HISS gives the (1 0 0) facet of GaB4As5 [No. 44] (5.2-Å-thick slab) a calculated smallest direct gap of 0.857 eV.
r2SCAN predicts that Ag5CuAu2 [No. 139] has a density of states within about 0.4 eV of the Fermi level of 0.263 states/eV per atom and an energy of mixing from AuCu3 and AuAg3 in the Pm-3m structure of 42.35 meV/atom.